Computed values

Task: estimate the r²SCAN+rVV10 with HSE06 band edges result for Cr_B in h-BN in P63/mmc (remark: this method missed its lab check).
Answer: most positive stable charge 1 e

Q: What does r²SCAN+rVV10 give for the reaction O-H* + Hf(MeCp)2Me(OMe) → O-Hf(MeCp)2(OMe)* + CH4 (Hf(MeCp)2Me(OMe) = methoxo(methyl)bis(methylcyclopentadienyl)hafnium) at a full inhibitor layer of aniline (bound by aniline + OH* → C6H6N* + H2O; 4.2 per nm²), less one molecule per cell, on a-HfO2 with a surface OH coverage of 6.7 per nm² (1.19 nm² periodic slab model) (remark: a surface atom is drawn up, over an unknown barrier; an unconfirmed saddle; one patch of a glass that a learned potential made)?
A: The Bader charge of the reacting O atom at the transition state is -1.29 e, the Bader charge of the reacting H atom at the transition state is 0.51 e, the Bader charge of the reacting Hf atom at the transition state is 2.35 e and the Bader charge of the reacting C atom at the transition state is -0.48 e.

Q: What does r²SCAN + dilute-defect thermodynamics give for Si_i in RhSi in Pnma (interstitial void site, not a split interstitial, lowest-energy configuration found) (remark: not checked against measurements)?
A: The apparent activation energy of defect formation at 300 °C in the perfectly stoichiometric compound is 2.95 eV, the Arrhenius formation energy at 300 °C in Rh-rich material (0.2 at.% excess Rh) is 4.56 eV and the Arrhenius formation energy at 300 °C in Si-rich material (0.2 at.% excess Si) is 1.46 eV.

Q: What does r²SCAN-D4//ωB97X-D3(BJ) give for gaseous Mo(cod)⁺ (quartet, cation of: (1,5-cyclooctadiene)molybdenum) (remark: a ground state's spin is unsure)?
A: The electronic energy of the doublet relative to the quartet is 0.10 eV.